NaInHfCl6 (P-31c, trigonal) was studied in r2SCAN+rVV10, where its volume equals 29 Å³/atom.
Within HSE06, Cs2NpO2S2 (C2/m, monoclinic) is found to have a calculated least direct gap of 2.16 eV.